Task: estimate the PBEsol+D3(BJ) result for an ultrathin sheet of In$_{2}$GaSeS$_{3}$ in P3m1 (2-layer slab).
Answer: DOS within ~0.2 eV of E$_{F}$ 0.411 states/eV per atom

Q: What does PBEsol give for a (001) slab of nickel monosilicide (NiSi) (roughly 11 Å in thickness, outermost Ni sites occupied by Pt)?
A: The DOS within ~0.2 eV of E$_{F}$ is 0.331 states/eV per atom.